Calculated properties

orthorhombic Au2CaGeS4 (I222) was studied in DFT-HSE06, where its atomic volume equals 25.3 Å³/atom.

Ti2GeSi2 (Immm) was studied in HSEsol, where its atomic volume equals 14.9 Å³/atom.